When La2Sb (space group P4/nmm, No. 129) is calculated with DFT-PBEsol, the density of states within about 0.2 eV of the Fermi level is 1.259 states/eV per atom.
When a Mg4Au2In(10-11) slab (space group R-3m, No. 166) (4.0 Å slab) is calculated with DFT-r2SCAN (remark: doubtful), the density of states within about 0.2 eV of the Fermi level is 0.375 states/eV per atom.